Computed values

1. MnPb4Se2Te3 (I4mm), (001)-plane biaxial strain: -1.2%: r2SCAN+rVV10 (remark: not the ground state) net magnetic moment μ 0.50 μB/atom
2. Ir7OsNi2Fe2 (Cmm2): hybrid DFT (HSE06) net magnetic moment μ 0.85 μB/atom
3. MnB4 (Immm): v2-sregTM net magnetic moment μ 0.12 μB/atom
4. MnFeSe2 (P-4m2): PBEsol+SOC net magnetic moment μ 0.88 μB/atom